With harmonic transition-state theory on r²SCAN+rVV10//rev-vdW-DF2, we obtain for the reaction Al(N(CH3)2)* + H* → Al* + HN(CH3)2* on Al/Cu-terminated θ-CuAl2(101) (remark: the same calculation in rev-vdW-DF2 missed its lab check on barriers; the saddle is only one stage's, and another may be higher; DFT didn't follow the whole path) a log10 of the forward rate coefficient in s⁻¹ per surface site at 200 °C, for unit coverages of the reactants of -1.3, a log10 of the forward rate coefficient in s⁻¹ per surface site at 300 °C, for unit coverages of the reactants of 1.4, a log10 of the forward rate coefficient in s⁻¹ per surface site at 400 °C, for unit coverages of the reactants of 3.4 and a log10 of the reverse rate constant in s⁻¹ at 300 °C, per site at unit coverages of 3.9.
Calculations on Ru substituting for Al (Ru_Al) in tetragonal Al₂SbAs in P4̄m2 (an ordered alloy) with r²SCAN+rVV10 yield a ruthenium Bader net charge at a total defect charge of +1 of -0.04 e and a ruthenium Bader net charge at a total defect charge of 0 of -0.05 e.
Calculations on an O atom (of a hydroxyl; neighbours Ga at 1.87 Å (which has 4 O), Zn at 2.00 Å (4 O); H at 0.966 Å; 0.97 Å from the defect) at interstitial H (charge +1; as a hydroxyl; nearest metals Ga at 2.4 Å, Zn at 2.6 Å, Ga at 3.2 Å, Zn at 3.4 Å and Zn at 3.6 Å) in amorphous Ga-Zn oxide (Ga:Zn = 1:1) with r²SCAN (remark: such values missed their lab check; a learned potential made the glass; includes a lasting rearrangement of the glass; the sign means little, as η is near 1) yield a ¹⁷O C_Q of 7.09 MHz and a ηQ of 0.90.
Calculations on a free-standing wire, 0.93 nm across and running along [100], of tetragonal W₂N in I4₁/amd (24 atoms per repeat, as W16N8, 300 K, current along the wire) with RPBE on rescaled r²SCAN geometries (remark: not checked against measurements) yield a ballistic Landauer conductance of 4.34 G₀, a Sharvin conductance per unit cross section GSh/A of 0.490 ×10¹⁵ S/m², a ratio of ballistic conductance per cross-sectional area to that of the bulk of 0.555 and a ratio of electrical conductivity to that of the bulk for a common constant relaxation time of 0.416.
With HSE, we obtain for the B-C pair (B_Si–C_Si) in 4H-SiC in P6₃mc (in its lowest form at each charge) (remark: not checked against measurements) an Ω_rel for q = +1 with EF at the valence-band maximum of -12.9 Å³, a charge-state +1 relaxation volume, Fermi level pinned to the conduction band edge of -12.6 Å³, a formation energy shift per percent of tensile biaxial (001) strain, q = +1, at EF = EV of 293 meV/%, a minimum ∂E_form/∂ε over orientations, uniaxial tension along [100] with lateral relaxation, charge state +1, Fermi level at Ev of 27 meV/% and a max ∂E_form/∂ε for [100] uniaxial stress, tension positive, maximum taken over orientations, charge state q = +1, εF = VBM of 172 meV/%.
With ωB97M(2) with measured sublimation enthalpies, we obtain for the reaction Pt(acac)2(g) + 6/5 (CH3)2NNH2(g) → Pt(s) + 6/5 CH3NCH2(g) + 12/5 C2H2(g) + 6/5 HCN(g) + 4 CO(g) + 29/5 H2(g) (acac: acetylacetonate) (remark: the same calculation in ωB97M-V missed its lab check) a ΔHr at 298 K of 9.54 eV.
Calculations on Cl interstitial in amorphous InGaZnO₄ (mean over sites) with HISS (remark: a learned potential made the glass; not checked against measurements; a lower hop is often missed; one hop doesn't show how mobile it is) yield a smallest single-hop migration energy barrier for Cl at charge -1 of 1.27 eV.
With HISS, we obtain for an oxygen divacancy (V_O–V_O) in monoclinic HfO₂ in P2₁/c (on the O site with 4 Hf neighbours at a mean 2.20 Å and the O site with 4 Hf neighbours at a mean 2.20 Å, net spin 1 μB at charge -1 and 0 μB at charge -2) (remark: the spin is unsure; the host also self-traps holes; such values missed their lab check) a PL band width W(0 K) for hole capture by the -2 state of 0.44 eV.
Calculations on the reaction CH3CH2CH2CH2* → CH3CH2CH2CH* + H* on Al/Cu-terminated η2-CuAl(001) (axes b < c < a) with rev-vdW-DF2 (remark: not checked against measurements) yield a reaction energy for separately adsorbed reactants and products of 0.53 eV.
With transition-state theory with Eckart tunneling on ωB97M-V//ωB97X-D3(BJ), we obtain for WF₆ + CH₃SH → W(CH₃S)F₅ + HF (gas-phase protonolysis) (remark: this method missed its lab check on rates) a log10 of the per-collision reaction probability at 100 °C in the high-pressure limit of -18.7, a log10 of the per-collision reaction probability at 200 °C in the high-pressure limit of -15.8, a log10 of the per-collision reaction probability at 300 °C in the high-pressure limit of -13.9 and a log10 of the per-collision reaction probability at 400 °C in the high-pressure limit of -12.5.
With harmonic transition-state theory on r²SCAN+rVV10//rev-vdW-DF2, we obtain for the reaction Rh(C2H4)2(Cp)* → Rh(C2H4)(Cp)* + C2H4* on Rh(111) precovered with 5.1 O per nm² (1.57 nm² cell) (remark: the same calculation in rev-vdW-DF2 missed its lab check on clean surfaces' barriers; only an estimate, as no saddle converged; the slab's lower magnetic state isn't used; may be too fast, as any rise to the separated fragments isn't counted) a log10 of the forward rate coefficient in s⁻¹ at 200 °C of 0.0, a log10 of the forward rate coefficient in s⁻¹ at 300 °C of 2.6 and a log10 of the forward rate coefficient in s⁻¹ at 400 °C of 4.4.
Calculations on Y migration by the vacancy mechanism in TiB2 in P6/mmm (on Ti's site, paired with a vacancy of Ti, rich limits set by the pure elements or spontaneous vacancies, ignoring other compounds) with r²SCAN (remark: this method missed its lab check; may not be converged with the cell's size; diffusion in real samples may be far faster) yield an activation energy of diffusion with equilibrium vacancies, Ti-rich of 11.13 eV and an activation energy of diffusion with equilibrium vacancies, B-rich of 7.77 eV.
With HSE, we obtain for interstitial-type O defect near the boundary of non-crystalline HfO₂ on non-crystalline Al₂O₃ (0.9 Å into the amorphous HfO2 from interface 1, bonded to 1 Hf + 1 O at charge +2, bonded to 2 Al + 1 Hf at charge -2) (remark: one site in one model; includes a wider rearrangement of the stack; not converged with the cell's size; its depth differs with its charge; this method missed its lab check) a Fermi level above the amorphous HfO₂ VBM at which charge states 0 and -2 have equal formation energy of 1.65 eV, a (0/-2) charge transition level below the CBM of amorphous HfO₂ of 3.91 eV, a Fermi level above the amorphous Al₂O₃ VBM at which charge states 0 and -2 have equal formation energy of 1.80 eV and a (0/-2) charge transition level below the CBM of amorphous Al₂O₃ of 3.63 eV.
With rev-vdW-DF2//r²SCAN+rVV10, we obtain for the ligand transfer F* + Al(CH3)3 → CH3* + AlF(CH3)2, which hands CH3 to a top In atom (originally bonded to 3 O and 3 F) on bixbyite-structure In₂O₃(111) fluorinated to 3.4 F per nm² (1.78 nm² cell) (remark: r2SCAN+rVV10 missed its lab check on barriers; a higher saddle may lie on the way; the reagent may bind far more strongly at the surface's O) an activation barrier relative to the adsorbed state of 0.98 eV and an overall energy barrier, desorption included (largest energy rise from any state to any later state) of 2.07 eV.
Calculations on hcp-Hf symmetric tilt GB, GB plane (202̄5), tilt axis [12̄10] with r²SCAN (remark: not checked against measurements) yield a bulk cleavage energy on the grain boundary planes of 4.17 J m⁻².
Calculations on In on Ge's site in Ge4Se3S in P-1 (an ordered alloy, on the 2i site with 1 S + 2 Se neighbours at a mean 2.53 Å) with HSE (remark: a charge may not be stable; not checked against measurements) yield a PL FWHM (300 K, electron capture, initial charge 0) of 0.28 eV.
With HSE06 (partly with r²SCAN force constants) + T-matrix, we obtain for a substitutional Mn dopant (Mn_Ge) in Ge-I (neutral, 3 unpaired electrons) (remark: not checked against measurements; leaves out scattering by the defect's spin or reorientation; from a small supercell, whose images affect the defect strongly) a ν_res, lowest resonant scattering frequency of phonons, sharp or broad, from phase shifts of 1.7 THz.
Calculations on Pb on Zr's site in HfZrO4 in P21 (an ordered alloy) with HSE (remark: spin-orbit coupling matters here, and is left out; the host's gap may be too narrow) yield a (0/2-) defect level above the top of the valence band of 3.04 eV and a (0/2-) defect level below the bottom of the conduction band of 2.70 eV.
With rev-vdW-DF2 + harmonic transition-state theory, we obtain for inward diffusion of B at the Al-terminated gamma-TiAl(110) surface (indices of the four-atom cell, 1.5 B atoms/nm², from its most stable site on the surface to that up to 2.15 Å deep) (remark: not checked against measurements) a decadic logarithm of the 200 °C rate coefficient in s⁻¹ of 1.9, a decadic logarithm of the 300 °C rate coefficient in s⁻¹ of 3.8 and a decadic logarithm of the 400 °C rate coefficient in s⁻¹ of 5.2.
Calculations on the gas-phase protolysis WBr5 + N2H4 → W(NH2NH)Br4 + HBr with PBE0-D3(BJ)//ωB97X-D3(BJ) (remark: the same calculation in ωB97M-V missed its lab check on transition metals' reaction enthalpies; strong spin-orbit coupling is left out) yield a heat of reaction ΔH at 298 K of -45.2 kJ mol⁻¹.
Calculations on Re substituting for Ni (Re_Ni) in cubic NiAl in Pm3̄m (rich limits set by the pure elements or spontaneous vacancies, ignoring other compounds) with r²SCAN (remark: not checked against measurements) yield a Re impurity formation energy in the Ni-rich limit, referenced to bulk Re of 1.32 eV and a Re impurity formation energy in the Al-rich limit, referenced to bulk Re of 0.26 eV.
With r²SCAN, we obtain for an H atom (neighbours In at 1.79 Å (which has 5 O), In at 2.24 Å (6 O); nearest O at 2.31 and 2.54 Å) at interstitial H (charge -1; as H on metal; nearest metals In at 1.8 Å, In at 2.2 Å, In at 2.8 Å, In at 3.0 Å and In at 3.3 Å) in a-InZnO (In:Zn = 5:1) (remark: such values missed their lab check, which had only other elements; a learned potential made the glass; the structure isn't a minimum in HSE06; usually not the lowest form at this charge) a ²H C_Q of 0.043 MHz and a ηQ of 0.43.
With r²SCAN+rVV10, we obtain for the reaction O-GeCl3* + H2O → O-GeCl2(OH)* + HCl (co-reactant's ligand exchange; following O-H* + GeCl4 → O-GeCl3* + HCl; the grafted Ge is bonded to one O of the surface) on α-cristobalite SiO2(101) with 4.9 single silanols per nm² (1.63 nm² cell) (remark: not checked against measurements) an E_ads before reaction (negative = bound) of -0.74 eV, a ΔE from infinitely separated reactants to infinitely separated products of 0.04 eV, a ΔE (separated reactants → adsorbed products, before desorption) of -0.44 eV and a desorption energy of the gas-phase product of 0.48 eV.
Calculations on Si on Al's site in Mo3Al in Pm-3n (rich limits set by the pure elements or spontaneous vacancies, ignoring other compounds) with r²SCAN (remark: not checked against measurements) yield a Si impurity formation energy in the Mo-rich limit, referenced to bulk Si of -1.33 eV and a Si impurity formation energy in the Al-rich limit, referenced to bulk Si of -0.30 eV.